DFT results

At the PBEsol level, tetragonal Li₂Au (space group No. 140) (remark: without LO-TO splitting) shows a maximum zone-center phonon frequency (no LO-TO splitting) of 372 cm-1. At the PBEsol level, cubic MoOs₂Al (space group No. 225) (remark: without LO-TO splitting) shows a maximum zone-center phonon frequency (no LO-TO splitting) of 333 cm-1.